{"formula": "CsNaPdSi2", "sg": "P-6m2", "xc": "DFT (LDA)", "remark": "doubtful: the gap is so narrow that the bands may be inverted", "mean electron mass [m_e]": 0.33}